{"compound": "bare TiN(100)", "system": "surface Ti atom (bonded to 5 N, and to N of the adsorbate; 0.1 Å below the adsorbate-free surface's top heavy atom) beside intact adsorbed NMe3, coverage 0.86 per nm²", "method": "PBEsol ΔSCF on r2SCAN+rVV10 geometries", "remark": "its lab check passed, but had no case like this; its calibration, in a metal, may not carry over", "binding energy E_b of the titanium 2p3/2 level with respect to the Fermi energy after calibration to one experimental line [eV]": 454.90}
{"compound": "gas-phase reaction AsH2(iBu) → AsH + isobutane", "method": "ωB97M(2)//PBE0-D3(BJ)", "remark": "not checked against measurements", "ΔH_rxn at 298 K [kJ mol⁻¹]": 126.1}
{"compound": "Cl⁻ production by DEA to gas-phase IrCl2(OH) with IrCl(OH) as the neutral fragment", "method": "B2GP-PLYP-D3(BJ)//ωB97X-D3(BJ)", "remark": "not checked against measurements; a ground state's spin is unsure", "thermodynamic threshold (T = 0 K) [eV]": -0.72}
{"compound": "the gas-phase dissociative ionization e⁻ + Cu(NHMe) → Cu⁺ + NHMe + 2 e⁻", "method": "r2SCAN-D4//ωB97X-D3(BJ)", "remark": "not checked against measurements", "thermodynamic threshold (T = 0 K) [eV]": 10.45}
{"compound": "BPSG with an atomic ratio B:P:Si = 3:2:14 (modeled as Si28B6P4O75)", "system": "reaction B-O + HCl → B-Cl + H-O of one molecule with one B-O bond, single site picked for low TS energy, d(B–O) = 1.37 Å, attacked B coordination 3 O, leaving O coordination 1 B + 1 Si, ∠B–O–Si = 127°", "method": "r2SCAN on r2SCAN+rVV10 geometries", "remark": "barely checked against measurements; the glass is a bond-switching model; probably about 0.2 eV too low, to judge by coupled cluster on molecules; the attacked bond doesn't fully break", "transition-state energy relative to the gas-phase molecule and pristine glass [eV]": 0.98, "E_a (from the molecule's lowest state next to the bond) [eV]": 0.95}
{"compound": "NHNH_ad → 2 NH_ad on Ru(10-15)", "method": "RPBE//rev-vdW-DF2", "forward activation barrier from the adsorbed reactant [eV]": 0.66, "transition-state energy referenced to the vapor-phase reactant [eV]": -1.43}
{"compound": "Ta(cyclo[CCHCHCHCH]) adsorbed on Al-terminated Al3Ta(110)", "method": "rev-vdW-DF2", "shortest adsorbate-surface Ta-Ta bond length [Å]": 2.65, "closest Ta(ads)–Al(surf) contact [Å]": 2.70, "closest C(ads)–Al(surf) contact [Å]": 2.01, "longest tantalum-carbon bond length in the adsorbate [Å]": 2.48, "maximum C–C bond distance in the adsorbate [Å]": 1.45}
{"compound": "gaseous ZnCp2", "system": "name: bis(cyclopentadienyl)zinc", "method": "ωB97X-D3(BJ)", "zero point energy (ZPE) [eV]": 4.548}